r²SCAN run on Nb₄N₃ [I4/mmm, no. 139] finished: average Bader charge of Nb = 1.34 e, average Bader charge of N = -1.79 e
r²SCAN+rVV10 run on antipolar orthorhombic (Pbca) HfO2 with Sr on 3.12% of the cation sites and Nb on 6.25% of the cation sites, stress-free, one quasi-random Hf29Nb2SrO64 cell finished: average Bader charge of Nb = 2.88 e, average Bader charge of Hf = 2.73 e, average Bader charge of Sr = 1.59 e, average Bader charge of O = -1.35 e
r²SCAN+rVV10 run on non-polar Pbcn phase of HfO₂ with 6.25% of the cations replaced by Ca and 12.5% by Nb, no applied stress, one SQS realization with cell contents Hf₂₆Nb₄Ca₂O₆₄ finished: average Bader charge of Nb = 2.89 e, average Bader charge of Hf = 2.73 e, average Bader charge of Ca = 1.60 e, average Bader charge of O = -1.34 e